formula; symmetry; system; theory; remark; depth of the highest filled level below the vacuum level (the lower of its 2 distinct values) [eV]; depth of the highest filled level below the vacuum level (the higher of its 2 distinct values) [eV]
cadmium(II) telluride (CdTe); F-43m; (111) face, stepped slab, thickness 18.9 Å, in-plane cell 9.27 Å × 9.27 Å, cell angle 60°; r2SCAN meta-GGA; "may depend on the slab's thickness; may be a surface state"; 5.06; 5.27